Computed values

crystal & symmetry & case & functional & remark & result \\
\hline
interstitial Rh in amorphous GeSe & - & charge state +2, averaged over the lowest-energy site in each cell & r2SCAN & this method missed its lab check; a learned potential made the glass & d$_{NN}$ of Rh 2.37 Å \\
Si & Fd$\bar{3}$m, cubic & Rh_Si at the perfect screw dislocation, Burgers vector 1/2⟨110⟩, line along ⟨110⟩, core structure: glide set, reconstructed with a double period, one defect per 15.4 Å of line & r2SCAN & - & distance between Rh and its closest neighboring atom at the core, charge -1 2.26 Å; Löwdin Q(Rh), core site, charge state -1 0.18 e; separation between the most favourable binding site and the centre of the dislocation core in charge state -1 0.9 Å; excess Voronoi volume, in the undecorated dislocation core, of the lowest-energy site for defect charge -1 4.5 % \\
excess Rh atom in BPSG with B:P:Si = 3:2:14 & - & charge state +2, averaged over the lowest-energy site in each cell & r2SCAN & this method missed its lab check; the glass is a bond-switching model & d$_{NN}$ of Rh 2.08 Å \\